DFT (r2SCAN) gives Hf3Ti2Sn3 [P63/mcm] a ħω_p of 2.27 eV, an RMS Fermi velocity of 2.82 ×10⁵ m/s, a bulk resistivity × electron mean free path of 28.7 ×10⁻¹⁶ Ω m², an ωp,min of 1.99 eV, a maximum Drude plasma frequency of 2.75 eV and a resistivity–mean free path product along the best axis of 21.1 ×10⁻¹⁶ Ω m².